Calculated properties

## wurtzite-type Al₀.₇₅Sc₀.₂₅N with gallium substituted on 8.33% of the cation sites, (0001) film at -3% biaxial strain, one quasi-random Al32Sc12Ga4N48 cell, single domain
LDA results
remark: not checked against measurements
piezoelectric stress coefficient e33: 1.41 C/m²
piezoelectric stress coefficient e31: -0.81 C/m²
piezoelectric stress coefficient e15: -0.53 C/m²
effective piezoelectric stress coefficient e31,f of a clamped film: -1.42 C/m²

## Sc-doped wurtzite GaN with Sc on 50% of cation sites, confined to alternate (0001) planes, stress-free, Ga24Sc24N48 cell, single domain
r2SCAN+rVV10 results
remark: not checked against measurements
piezoelectric stress coefficient e33: 1.63 C/m²
piezoelectric stress coefficient e31: -0.41 C/m²
piezoelectric stress coefficient e15: -0.30 C/m²
effective piezoelectric stress coefficient e31,f of a clamped film: -1.39 C/m²

## Hf₀.₅Zr₀.₅O₂:Mg (Pca2₁, 9.38% cation-site substitution, 4.69% of O sites vacant for charge balance), stress-free, one quasi-random Zr15Hf14Mg3O61 cell, single domain, axis 1 the long one and 3 along the polarization as counted from fluorite
PBEsol results
remark: not checked against measurements
piezoelectric stress coefficient e33: -0.84 C/m²
piezoelectric stress coefficient e31: 0.33 C/m²
piezoelectric stress coefficient e32: -0.94 C/m²
piezoelectric stress coefficient e15: 0.27 C/m²
piezoelectric stress coefficient e24: 0.96 C/m²

## Ce-substituted Pca2₁ ZrO₂, 6.25% of cation sites, (111) film at +2% biaxial strain, one quasi-random Zr30Ce2O64 cell, single domain, axis 1 the long one and 3 along the polarization as counted from fluorite
PBEsol results
remark: not checked against measurements
piezoelectric stress coefficient e33: -1.56 C/m²
piezoelectric stress coefficient e31: -2.31 C/m²
piezoelectric stress coefficient e32: -2.02 C/m²
piezoelectric stress coefficient e15: -0.35 C/m²
piezoelectric stress coefficient e24: 0.82 C/m²

## Mg-Ti co-doped wurtzite GaN with 8.33% Mg and 8.33% Ti on the cation sites, (0001) film at 0% biaxial strain, one quasi-random Ga40Mg4Ti4N48 cell, single domain
r2SCAN+rVV10 results
remark: not checked against measurements
piezoelectric stress coefficient e33: 0.99 C/m²
piezoelectric stress coefficient e31: -0.43 C/m²
piezoelectric stress coefficient e15: -0.26 C/m²
effective piezoelectric stress coefficient e31,f of a clamped film: -0.74 C/m²

## Mg-Ge co-doped wurtzite AlN with 4.17% Mg and 4.17% Ge on the cation sites, stress-free, one quasi-random Al44Mg2Ge2N48 cell, single domain
HSE06 results
remark: not checked against measurements
piezoelectric stress coefficient e33: 1.50 C/m²
piezoelectric stress coefficient e31: -0.59 C/m²
piezoelectric stress coefficient e15: -0.33 C/m²
effective piezoelectric stress coefficient e31,f of a clamped film: -1.03 C/m²

## Hf₀.₅Zr₀.₅O₂:Mg (Pca2₁, 6.25% cation-site substitution, 3.12% of O sites vacant for charge balance), stress-free, one quasi-random Hf15Zr15Mg2O62 cell, single domain, axis 1 the long one and 3 along the polarization as counted from fluorite
LDA results
remark: not checked against measurements
piezoelectric stress coefficient e33: -0.85 C/m²
piezoelectric stress coefficient e31: -0.13 C/m²
piezoelectric stress coefficient e32: -1.03 C/m²
piezoelectric stress coefficient e15: 0.11 C/m²
piezoelectric stress coefficient e24: 0.83 C/m²

## Hf₀.₅Zr₀.₅O₂:Ga (Pca2₁, 12.5% cation-site substitution, 3.12% of O sites vacant for charge balance), (111) film at 0% biaxial strain, one quasi-random Hf14Zr14Ga4O62 cell, single domain, axis 1 the long one and 3 along the polarization as counted from fluorite
r2SCAN results
remark: not checked against measurements; the polar phase is strongly distorted
piezoelectric stress coefficient e33: -1.24 C/m²
piezoelectric stress coefficient e31: -1.70 C/m²
piezoelectric stress coefficient e32: -1.53 C/m²
piezoelectric stress coefficient e15: -0.18 C/m²
piezoelectric stress coefficient e24: 0.54 C/m²